Compound & System & Functional & Remark & Result \\
\hline
amorphous-phase InGaZnO$_{4}$ & Ga atom (bonded to 4 O; to 5 O without the defect; 2.30 Å from the defect) at an O vacancy (charge +2; the missing O was bonded to 1 In, 1 Ga and 1 Zn; nearest metals Ga at 2.3 Å, In at 2.5 Å, Zn at 2.7 Å, Ga at 2.7 Å and Ga at 3.2 Å) & LAK on r2SCAN geometries & such values missed their lab check; a learned potential made the glass & quadrupole coupling C_Q of ⁷¹Ga 15.7 MHz \\
non-crystalline In–Ga–Zn oxide with [In]:[Ga]:[Zn] = 1:1:2 & Ga atom (with a share of the trapped electrons; neighbours O at 1.83, 1.85 and 1.87 Å; nearest metal Ga at 2.56 Å; 1.56 Å from the defect) at an O vacancy (charge 0; the missing O was bonded to 1 In and 2 Ga; nearest metals Ga at 1.5 Å, Ga at 1.6 Å, In at 2.3 Å, Zn at 3.1 Å and Ga at 3.4 Å) & HSE06 on r2SCAN geometries & such values missed their lab check; a learned potential made the glass; the sign means little, as η is near 1 & quadrupole coupling C_Q of ⁷¹Ga 8.6 MHz; field-gradient asymmetry η 0.97 \\
amorphous Ga2O3 & Ga atom (bonded to 4 O; 3.27 Å from the defect) at an O vacancy (charge 0; the missing O was bonded to 3 Ga; nearest metals Ga at 1.3 Å, Ga at 1.7 Å, Ga at 3.0 Å, Ga at 3.2 Å and Ga at 3.3 Å) & LAK on r2SCAN geometries & such values missed their lab check; a learned potential made the glass; includes a lasting rearrangement of the glass & quadrupole coupling C_Q of ⁷¹Ga -8.7 MHz \\
non-crystalline In–Ga–Zn oxide with [In]:[Ga]:[Zn] = 3:1:1 & Ga atom (bonded to 4 O at 1.80 to 1.90 Å), pristine structure from quench run 3 & HSE06 on r2SCAN geometries & such values missed their lab check; a learned potential made the glass & quadrupole coupling C_Q of ⁷¹Ga -16.3 MHz \\
amorphous In-Ga-Zn oxide (In:Ga:Zn = 1:3:6) & Ga atom (bonded to 4 O at 1.78 to 1.91 Å), defect-free, quenched sample 2 & HSE06 on r2SCAN geometries & such values missed their lab check; a learned potential made the glass & quadrupole coupling C_Q of ⁷¹Ga 18.8 MHz \\
non-crystalline In–Ga–Zn oxide with [In]:[Ga]:[Zn] = 1:3:2 & Ga atom (bonded to 4 O; 3.51 Å from the defect) at interstitial H (charge +1; as a hydroxyl; nearest metals Ga at 2.3 Å, Zn at 2.4 Å, Ga at 3.3 Å, Zn at 3.3 Å and Zn at 3.4 Å) & r²SCAN & such values missed their lab check; a learned potential made the glass & quadrupole coupling C_Q of ⁷¹Ga 16.6 MHz; field-gradient asymmetry η 0.34 \\
amorphous In-Ga-Zn oxide (In:Ga:Zn = 2:2:1) & Ga atom (bonded to 4 O at 1.80 to 1.89 Å) (the lower in coupling of 2 such), defect-free, quenched sample 4 & r²SCAN & such values missed their lab check; a learned potential made the glass & quadrupole coupling C_Q of ⁷¹Ga -17.1 MHz; field-gradient asymmetry η 0.57 \\
non-crystalline In–Ga–Zn oxide with [In]:[Ga]:[Zn] = 4:2:3 & Ga atom (bonded to 4 O; 3.99 Å from the defect) at an O vacancy holding two H (charge +2; as one H on metal and a hydroxyl; the missing O was bonded to 3 In; nearest metals In at 2.0 Å, In at 2.2 Å, In at 2.2 Å, Ga at 3.0 Å and Zn at 3.1 Å) & LAK on r2SCAN geometries & such values missed their lab check; a learned potential made the glass & quadrupole coupling C_Q of ⁷¹Ga 24.2 MHz \\
non-crystalline In–Ga–Zn oxide with [In]:[Ga]:[Zn] = 1:2:1 & Ga atom (bonded to 4 O at 1.81 to 1.92 Å), pristine structure from quench run 1 & r2SCAN with semicore states & such values missed their lab check; a learned potential made the glass; the sign means little, as η is near 1 & quadrupole coupling C_Q of ⁷¹Ga 21.9 MHz \\
In-Ga-O in the amorphous phase (In:Ga at. ratio 1:2) & Ga atom (bonded to 5 O at 1.82 to 2.03 Å), pristine structure from quench run 1 & LAK on r2SCAN geometries & such values missed their lab check; a learned potential made the glass & quadrupole coupling C_Q of ⁷¹Ga -35.9 MHz \\
In-Ga-O in the amorphous phase (In:Ga at. ratio 1:1) & Ga atom (bonded to 5 O; 3.87 Å from the defect) at an O vacancy holding two H (charge 0; as two H on metals; the missing O was bonded to 1 In and 2 Ga; nearest metals Ga at 1.9 Å, Ga at 2.0 Å, In at 2.2 Å, In at 3.2 Å and Ga at 3.2 Å) & HSE06 on r2SCAN geometries & such values missed their lab check; a learned potential made the glass & quadrupole coupling C_Q of ⁷¹Ga 34.4 MHz \\